First-principles data

At the LAK level, the (001) surface of rock-salt LiCl (Fm-3m) (10.2 Å film) (remark: doubtful: it includes the strain energy of another functional's geometry) shows a surface formation energy of 0.22 J/m^2.
At the PET-OMAD-S (machine-learned potential) level, the IrNbSi (001) surface (No. 62) (3.6 Å film) shows a surface formation energy of 2.60 J/m^2.
According to DFT-PBE, the LiZn (110) surface (No. 221) (4.3 Å film) (remark: doubtful: it includes the strain energy of another functional's geometry) has a surface formation energy of 0.56 J/m^2.
According to DFT-PBE, the MgNi (110) surface (No. 221) (12.8 Å film) (remark: doubtful: it includes the strain energy of another functional's geometry) has a surface formation energy of 1.15 J/m^2.